We ran r²SCAN on a nearest-neighbor v_C–Ge_Si pair in 4H-SiC (4H polytype, charge +2, on the C site with 4 Si at 1.89 Å and the Si site with 4 C at 1.89 to 1.90 Å) (remark: such values missed their lab check) and found that its initial-state C 1s core-level binding-energy shift relative to the perfect crystal, averaged over 3 atoms 2.4 Å from the defect center is 1.07 eV, its initial-state C 1s core-level binding-energy shift relative to the perfect crystal, averaged over 6 atoms 3.2 Å from the defect center is 1.05 eV, its initial-state C 1s core-level binding-energy shift relative to the perfect crystal, averaged over 2 atoms 3.8 Å from the defect center is 1.06 eV and its initial-state C 1s BE shift vs. pristine bulk (one atom, 3.9 Å from defect center) is 1.08 eV.
We ran r²SCAN on Ti_C in cubic diamond (C) (charge 0) (remark: such values missed their lab check) and found that its initial-state C 1s core-level binding-energy shift relative to the perfect crystal, averaged over 3 atoms 1.8 Å from the defect center is -1.72 eV, its initial-state C 1s BE shift vs. pristine bulk (one atom, 2.1 Å from defect center) is -1.80 eV, its initial-state C 1s core-level binding-energy shift relative to the perfect crystal, averaged over 3 atoms 2.2 Å from the defect center is 0.57 eV, its initial-state C 1s core-level binding-energy shift relative to the perfect crystal, averaged over 3 atoms 2.5 Å from the defect center is 0.62 eV and its initial-state C 1s core-level binding-energy shift relative to the perfect crystal, averaged over 5 atoms 2.6 Å from the defect center is -0.03 eV.